Within r2SCAN ΔSCF on r2SCAN+rVV10 geometries, a surface Mo atom (bonded to H, O and 10 Mo; 1.2 Å below the adsorbate-free surface's top heavy atom) beside reacted BuSH (split into C4H9S (on Mo) and H (on Mo)) on O-covered Mo(110) (0.50 ML, threefold sites, 2×1) (coverage 0.89 per nm²) (remark: its lab check passed, but had no case like this; other products may be lower) is found to have a Mo 3d5/2 BE (vs. EF, one-point calibration to experiment) of 228.08 eV, a Mo 3d5/2 core-level shift with respect to the substrate line of 0.19 eV, a ΔBE_initial(Mo 3d5/2) vs. substrate peak of 0.28 eV and a final-state contribution to the Mo 3d5/2 core-level shift relative to the substrate peak of -0.09 eV.